First-principles data

1. YCuO$_2$ (R-3m): r²SCAN+U density 4.99 g/cm³, energy above competing phases 15 meV/atom
2. tetragonal Al₂GaInSb₄ (P4̄2m): r²SCAN+rVV10 density 4.97 g/cm³, energy above competing phases 11 meV/atom, cohesive energy 3.25 eV/atom
3. AuInO$_2$ (R-3m): r2SCAN density 9.68 g/cm³, cohesive energy 4.05 eV/atom
4. Ca$_3$InO (Pm-3m): r2SCAN density 3.63 g/cm³, energy above competing phases -7 meV/atom, states at Fermi level 0.62 per eV per atom
5. Be$_2$GeS$_4$ (I-4): r²SCAN+rVV10 density 3.01 g/cm³, energy above competing phases 35 meV/atom, cohesive energy 4.29 eV/atom
6. CrMn$_5$Al$_2$Si$_{10}$ (P2): r2SCAN density 5.21 g/cm³, energy above competing phases 68 meV/atom, cohesive energy 4.28 eV/atom, states at Fermi level 0.12 per eV per atom
7. HgTiS$_2$ (P6$_3$/mmc): r2SCAN density 5.62 g/cm³, energy above competing phases 34 meV/atom, cohesive energy 3.87 eV/atom, states at Fermi level 0.30 per eV per atom
8. SrLaO$_2$(O$_2$) (Cm): r2SCAN density 4.85 g/cm³, energy above competing phases 90 meV/atom, cohesive energy 5.38 eV/atom